Simulation summary

Crystal & System & Functional & Remark & Transition level above valence band of amorphous La2O3 (0/-1) [eV] \\
\hline
an O vacancy with added H near the interface of amorphous La2O3 on amorphous SiO2 & 2.4 Å into the amorphous La2O3 from interface 1 & HSE06 & one site in one model; the glass itself may hold the carrier; includes a wider rearrangement of the stack; this method missed its lab check & 4.20 \\